| Crystal | Space group | Functional | Remark | Result |
|---|---|---|---|---|
| ScCr4N5 | I4/m | r2SCAN+rVV10 | - | largest atom-resolved magnetic moment 2.32 Bohr magnetons; volume magnetization μ0M 0.00 T; energy change from FM to the most stable non-FM ordering -195.7 meV per magnetic atom |
| Hf5 Mn1 Te2 | I4/mcm | r2SCAN+rVV10 | - | largest atom-resolved magnetic moment 2.78 Bohr magnetons; volume magnetization μ0M 0.00 T; absolute spin polarisation at the Fermi level 0.0 %; energy change from FM to the most stable non-FM ordering -12 meV per magnetic atom |
| TiNbC | P3m1 | r2SCAN | - | largest atom-resolved magnetic moment 0.19 Bohr magnetons; volume magnetization μ0M 0.19 T; absolute spin polarisation at the Fermi level 43 %; energy change from FM to the most stable non-FM ordering 9 meV per magnetic atom |
| As1 Cr1 Na1 | Pnma | r2SCAN+rVV10 | - | largest atom-resolved magnetic moment 3.57 Bohr magnetons; volume magnetization μ0M 0.80 T; absolute spin polarisation at the Fermi level 100 %; energy change from FM to the most stable non-FM ordering 132 meV per magnetic atom |
| F2 Ni9 O8 | C2/m | r2SCAN+U | - | largest atom-resolved magnetic moment 1.72 Bohr magnetons; volume magnetization μ0M 1.13 T |
| RbMnCrTe3 | P3m1 | r2SCAN+rVV10 | the magnetic order is undecided | largest atom-resolved magnetic moment 4.36 Bohr magnetons; volume magnetization μ0M 0.54 T; absolute spin polarisation at the Fermi level 100 %; energy change from FM to the most stable non-FM ordering 0.5 meV per magnetic atom |
| Fe1 Ga3 O6 | Cm | r2SCAN | - | largest atom-resolved magnetic moment 3.60 Bohr magnetons; energy change from FM to the most stable non-FM ordering -216.6 meV per magnetic atom |
| Co4 Cs1 S4 | Cmmm | r2SCAN | - | largest atom-resolved magnetic moment 1.97 Bohr magnetons; volume magnetization μ0M 0.28 T; absolute spin polarisation at the Fermi level 100 %; energy change from FM to the most stable non-FM ordering -58 meV per magnetic atom |
| N2 U1 V2 | R-3m | r2SCAN | - | largest atom-resolved magnetic moment 1.09 Bohr magnetons; volume magnetization μ0M 0.24 T; absolute spin polarisation at the Fermi level 20 %; energy change from FM to the most stable non-FM ordering -6 meV per magnetic atom |
| Fe1 H1 O4 V1 | Cc | r2SCAN+U | - | largest atom-resolved magnetic moment 3.90 Bohr magnetons; volume magnetization μ0M 0.00 T; energy change from FM to the most stable non-FM ordering -72 meV per magnetic atom |
| CsNbI3 | P63/mmc | PBE | - | largest atom-resolved magnetic moment 1.65 Bohr magnetons; volume magnetization μ0M 0.00 T; energy change from FM to the most stable non-FM ordering -114 meV per magnetic atom |
| Li2UPt2 | I4/mmm | r2SCAN | - | largest atom-resolved magnetic moment 2.18 Bohr magnetons; volume magnetization μ0M 0.00 T; absolute spin polarisation at the Fermi level 0.0 %; energy change from FM to the most stable non-FM ordering -47 meV per magnetic atom |